Simulation summary

Pt₃CuAl₂ [No. 123], Ag replacing Cu (Ag_Cu), sublattice concentration 1/4 by PBEsol => substitution energy E_sub 0.39 eV
Ir2Ni [Immm], (001) surface, 11.7 Å film by PBEsol => surface energy σ 3.79 J/m^2
ZrSHCl [No. 160], atomically thin sheet, thickness 1 layer by mBEEF => reciprocal of the direction-averaged inverse hole effective mass 0.641 m_e
ZrInAl₂ [No. 119], neutral Al vacancy defect (Vac_Al) (site 1 of 2), 36 atoms per supercell, pure elements as reference by r2SCAN => defect formation energy 2.15 eV
ScZnIn [No. 189], (101̄0) slab, 13.1 Å slab by r²SCAN+SOC => workfunction 3.99 eV
Ta₅WPt₂ [No. 115] by PET-OMAD-S (machine-learned potential) => polycrystalline transverse sound velocity 2.258 km s⁻¹, Debye temperature from elastic wave velocities 295.1 K
NbV₃O₁₀ [No. 6] by DSH => theoretical bandgap energy 4.23 eV
Ti3AuAl2 [Cmmm], (010) surface, 17.6 Å film by EAM (force field) => surface energy σ 1.05 J/m^2